DFT results

formula, symmetry, case, functional, calculated band gap [eV]
Zn₃Cd₂SeSTe₃, No. 8, Cm order with 56% unlike pairs, DFT-HSE06, 1.03